formula; space group; system; functional; remark; result
HLi3Se; Pm-3m, #221; ε_biax = +1% in the (111) plane, all other strains zero; HSE; -; "mean nearest-neighbour (NN) spacing 2.134 Å; minimum first-shell distance around H 1.972 Å; distance from H to its farthest first-shell neighbor 1.972 Å"
Bi2Ge2S5; P-3m1, #164; (0001)-plane biaxial strain: +2.4%; optPBE-vdW; -; "median optical excitation energy 2.705 eV; energy relative to the unstrained structure 8.051 meV/atom; average in-plane stress (tensile positive) 2.242 GPa"
Al4NP2Sb; Pmm2, #25; -; r²SCAN; -; formation energy -0.53 eV/atom
Li2S6SrY3; C2/m, #12; -; PET-OMat-S (machine-learned potential); -; lowest zone-centre optic mode frequency (negative when imaginary) 65.91 cm^-1
K2CuCoH6; P-3m1; -; HSE; -; calculated band gap 2.74 eV
Cl3CuK2; I4/mmm, #139; -; r²SCAN; -; hole eff. mass (directional harmonic avg.) 2.936 mₑ
Ca2CdO3; C2/m, #12; -; HSE; -; "crystal density 4.901 g/cm³; mean nearest-neighbour (NN) spacing 2.379 Å; lattice parameter along the a axis 5.859 Å; b 10.15 Å; c lattice constant 5.820 Å; lattice parameter β (conventional cell) 109.6 degrees"
Br4CN2S3; Pna21, #33; 3 GPa; TASK; -; electron effective mass 3.79 mₑ
GeTaV; Imma, #74; -; GGA-PBEsol; -; bulk elastic modulus 205 GPa
AlFe7; I4/mmm, #139; ε_biax = +3.6% in the (001) plane, all other strains zero; HSE; -; "density of states N(E) averaged over approximately EF ± 0.2 eV 0.446 states/eV per atom; spin polarization near the Fermi level -45.10 %; maximum spin magnetic moment on a single atom 2.973 μ_B"
MnO6SrW; P312, #149; -; HSE; -; volume 13.3 A^3/atom
RhSbTe; Pmn21, #31; -; HSE; -; calculated band gap 0.00 eV
Cu3Ge4O12Sr; Im-3, #204; -; GGA-PBEsol; -; "Hill shear modulus 124.1 GPa; Hill Young's modulus EH 311.3 GPa; elastic stiffness constant C12 123.8 GPa; elastic stiffness constant C44 119.8 GPa; maximum spin magnetic moment on a single atom 0.595 μ_B; polycrystalline shear wave velocity 4.352 km s⁻¹"
Co3NiPd4; Pmm2, #25; -; GGA-PBEsol; -; distance from Pd to its farthest first-shell neighbor 2.692 Å
Cd4SSe4Sn; R3m, #160; -; MACE-MPA-0 (machine-learned potential); doubtful: it includes the strain energy of another functional's geometry; formation energy -0.47 eV/atom
AsCaMgPSr; Cmc21, #36; (100)-plane biaxial strain: +2.4%; r²SCAN; -; volume 26.9 A^3/atom
Cu2S3Si; Cm, #8; -; GGA-PBEsol; -; energy relative to the Cc ordering 117.3 meV/atom
Ag5As2CuS8; C2, #5; 1 GPa; r²SCAN; -; calculated band gap 0.67 eV
Ag2Al2S3Te; C2; -; HSE; -; electron effective mass 0.22 mₑ
NaO4Ti2; Imm2, #44; -; AM05; -; density of states N(E) averaged over approximately EF ± 0.2 eV 0.178 states/eV per atom
CuHfLiS4Zn; P222, #16; +2% strain along [010], no Poisson relaxation; AM05; -; calculated band gap 1.34 eV
CaGeO8Te2; R-3m, #166; -; r²SCAN; -; volume 14.1 A^3/atom
NbPt3S3Se5; P3m1, #156; +0.75% uniaxial deformation along [0001]; GFN1-xTB (tight binding); doubtful: this method may have relaxed the cell to another structure than the given one; calculated band gap 0.00 eV
HfSe10Sn4; P-3m1, #164; (0001)-plane biaxial strain: +1%; r2SCAN+rVV10; -; electron effective mass 0.46 mₑ